First-principles data

## ZnCrAsO<sub>6</sub> (P4<sub>2</sub>nm)
r2SCAN+U results
effective mass of electrons in the (001) plane: 2.3 m0
electron mass parallel to the c-axis: 6.6 m0

## Ba<sub>2</sub>AmTeO<sub>6</sub> (R-3)
r²SCAN results
m(Am): 5.33 μ_B

## Y<sub>3</sub>CuGeS<sub>7</sub> (P6<sub>3</sub>)
r²SCAN results
ratio of bulk to shear moduli (K/G): 2.03
longitudinal elastic wave velocity (v<sub>l</sub>): 5.08 km/s
shear wave velocity: 2.77 km/s
average sound velocity: 3.09 km/s
θ<sub>D</sub>: 336 K
minimum lattice thermal conductivity: 0.79 W/mK

## LaY<sub>2</sub>Ru (Cmcm)
r²SCAN results
mean Bader charge on lanthanum atoms: 0.58 e
mean Bader charge on yttrium atoms: 0.97 e
mean Bader charge on ruthenium atoms: -2.52 e

## Cs<sub>3</sub>Cu<sub>8</sub>Se<sub>6</sub> (C2/m)
r²SCAN results
interband ε<sub>2</sub> averaged over 800–2500 nm: 1.2

## TlCeNiSe<sub>3</sub> (P2<sub>1</sub>/m)
r2SCAN+rVV10 results
closest Ni–Se contact distance: 2.38 Å
closest Ce–Se contact distance: 2.89 Å
closest Tl–Se contact distance: 3.27 Å

## Li3N-type Na<sub>3</sub>N
r²SCAN results
lightness in the CIE L*a*b* color space: 55
CIELAB a*: 10
colour coordinate b*: -19
chroma in the CIE L*a*b* colour space: 22

## BaRh<sub>5</sub>As<sub>3</sub> (Cmcm)
r²SCAN results
theoretical bandgap energy: 0.0 eV

## LaAu<sub>2</sub>Ge<sub>2</sub> (P4/nmm)
r²SCAN results
N(E<sub>F</sub>) with SOC: 0.32 per eV per atom

## RbPuTe<sub>4</sub> (P4/nbm)
r2SCAN+rVV10 results
valence-band separation E<sub>v1</sub> − E<sub>v2</sub> within the VBM spin channel: 0.00 eV

## TlNpSnBr<sub>6</sub> (P-31c)
r2SCAN+U results
occupation n_6s per Tl atom: 2.0
centroid of the occupied Tl 6s PDOS (E<sub>VBM</sub> = 0): -4.28 eV
occupation n_6p per Tl atom: 0.7
occupation n_6d per Np atom: 1.7
occupation n_5f per Np atom: 4.2
centroid of the occupied Np 5f PDOS (E<sub>VBM</sub> = 0): -0.40 eV

## HgInF (P4/nmm)
r²SCAN results
occupation n_2p per F atom: 5.5
barycentre of the filled part of the F 2p band referenced to the Fermi energy: -6.32 eV